| crystal | space group | case | method | remark | result |
|---|---|---|---|---|---|
| rhombohedral Au₂Pb₅ | R3̄m | - | MACE-MPA-0 (machine-learned potential) | without LO-TO splitting | top optical phonon 88 cm⁻¹ |
| sulvanite-type Cu3NbTe4 | P-43m | - | DFT-r2SCAN | - | volume 27 Å³ per atom |
| trigonal PdAu₃Sn₆ | P3m1 | -0.8% biaxial strain in the (0001) plane | r2SCAN+rVV10 | - | calculated band gap 0.0 eV |
| tetragonal Mg₃Hg₂S₃Te₂ | I4̄m2 | - | DFT-PBEsol | doubtful | hole mass (harmonic mean over directions) 0.239 m_e |
| tetragonal Mn₄CrSi₃ | I4/mcm | - | DFT-r2SCAN | doubtful | density of states within about 0.4 eV of the Fermi level 0.575 states/eV per atom; spin polarisation near the Fermi level -27.00 %; largest spin moment on one atom 2.936 μB |
| trigonal Cd₃Zn₅S₆Te₂ | P3m1 | -0.8% biaxial strain in the (0001) plane | SevenNet-0+D3(BJ) (machine-learned potential) | - | energy relative to the unstrained cell 0.936 meV/atom; mean in-plane stress, positive in tension -0.802 GPa |
| trigonal SrMgLi₂Ga₂ | P3̄m1 | - | DFT (LDA) | - | density of states within about 0.2 eV of the Fermi level 0.474 states/eV per atom |
| tetragonal LaCoSn₆ | P4/mmm | - | DFT-PBEsol | - | lowest optical phonon at the zone centre (negative if imaginary) -27.37 cm⁻¹ |
| triclinic Co₈P₈Te₅Se₃ | P1 | -3% biaxial strain in the (001) plane | DFT-PBEsol | - | calculated band gap 0.3 eV |
| monoclinic SbTeSe₄ | C2/c | +1.5% biaxial strain in the (001) plane | r2SCAN+D3(BJ) | - | longest distance from Te to its first shell of neighbours 2.836 Å; strain normal to the (001) plane -1.512 % |
| Ni6ZnIn | P-6m2 | spins ferromagnetic | optPBE-vdW | - | density of states within about 0.2 eV of the Fermi level 1.148 states/eV per atom; spin polarisation near the Fermi level -52.28 %; largest spin moment on one atom 0.296 μB |
| orthorhombic PbSnS₃ | Cmcm | - | DFT-HSE06 | - | mean electron mass 0.54 electron masses |